First-principles data

HSE06 predicts that O2 Sn1 (No. 180) has a calculated smallest direct gap of 3.513 eV. Experiment gives O2 Sn1 (rutile, P42/mnm) a band gap of 3.5 eV.
PBE0 gives Ag1 Cl2 Cu1 (No. 156) (+2.4% isotropic strain within the (0001) plane) a calculated smallest direct gap of 2.804 eV.
PBE predicts that Al1 Co1 Ta1 Ti1 (No. 47) (applied [001]–[100] shear of +2.25%) has a mean distance to the nearest neighbour of 2.689 Å, a shortest distance from Ti to its first shell of neighbours of 2.689 Å and a longest distance from Ti to its first shell of neighbours of 2.876 Å.
PBE+rVV10L predicts that Cd1 O3 Sn1 (No. 62) (remark: doubtful: it includes the strain energy of another functional's geometry) has an energy of formation of -1.51 eV per atom.
HSE06 predicts that Ba4Ti2PtO10 (Cmce) (+3% uniaxial strain along [010]) has a calculated band gap of 3.70 eV.
PBE gives Co3 Rh1 (No. 166) a net moment of 1.44 μB per atom.
MEAM (force field) gives Fe3 Mn1 Ni12 (No. 123) (-1.6% isotropic strain within the (001) plane) a volume of 11.1 Å³ per atom.
TASK predicts that corundum-type Ga2O3 (+1% isotropic strain within the (0001) plane) has a calculated band gap of 3.75 eV. Measurements on unstrained Ga2O3 (α, corundum, R-3c) find a band gap of 5.1 eV.
rev-vdW-DF2 predicts that Ba2 Bi1 O6 Ta1 (No. 25) (with the lattice vectors of Pb2BiTaO6) has a mean electron mass of 1.01 electron masses.
PBE+D3(BJ) predicts that TiSn2S3Se3 (P3m1) (-1.5% biaxial strain in the (0001) plane) has an energy relative to the unstrained cell of 4.808 meV/atom and a mean in-plane stress, positive in tension of -2.242 GPa.
revPBE gives Cu1 Zr1 (No. 221) a volume of 17.7 Å³ per atom.
PBEsol predicts that Al1 Mg2 Mn3 Se8 (No. 166) has a volume of 21.9 Å³ per atom.
PBEsol gives ilmenite-type LiNbO3 (ε_biax = -2.25% in the (0001) plane, all other strains zero) a mean distance to the nearest neighbour of 1.914 Å, a shortest distance from Li to its first shell of neighbours of 2.072 Å and a longest distance from Li to its first shell of neighbours of 2.189 Å.
PBE predicts that Na2Mn2AsSb (P4mm) has a net moment of 0.00 μB per atom.
SCAN predicts that C1 N1 Nb1 Ti1 (No. 123) has a volume of 10.4 Å³ per atom.
HSE06 gives As2 Cl2 Sn1 V1 (No. 10) (pressurized to 0.5 GPa) a largest spin moment on one atom of 1.438 μB.
PBE predicts that Ti3Ni3Ge2Si (P-6) has a density of states within about 0.2 eV of the Fermi level of 0.640 states/eV per atom.
r²SCAN gives ScAlBN3 (P3m1) a volume of 10.2 Å³ per atom.
PBE+rVV10L gives C (R-3m) (+1% uniaxial strain along [11-20]) (remark: without LO-TO splitting) a top optical phonon of 1557 cm⁻¹. When unstrained C (diamond, Fd-3m) is measured, the highest zone-centre phonon is 1332 cm⁻¹ (single crystal, T2g, Raman).
SevenNet-l3i5+D3(BJ) (machine-learned potential) gives ordered In0.5Ga0.5Sb (No. 156) an elastic constant C44 of 11.48 GPa, a Poisson's ratio (Hill average) of 0.347, a Vickers hardness (empirical estimate) of 2.044 GPa, a longitudinal speed of sound in a polycrystal of 3.211 km/s, a transverse speed of sound in a polycrystal of 1.554 km/s and an elastic Debye temperature of 164.3 K.
LDA gives B2 TiRu (No. 221) (+3% [001] uniaxial strain, lateral dimensions fixed) a lowest optical phonon at the zone centre (negative if imaginary) of 211.6 cm⁻¹.
GFN1-xTB (tight binding) gives GaAlAs2 (Cm) (-1.5% uniaxial strain along [100]) a volume of 22.6 Å³ per atom.
PBE gives Eu3 S1 Te2 (No. 164) an energy of formation of -1.83 eV per atom.
r²SCAN gives S3 W1 (No. 191) (remark: doubtful: it includes the strain energy of another functional's geometry) an energy of formation of -0.09 eV per atom.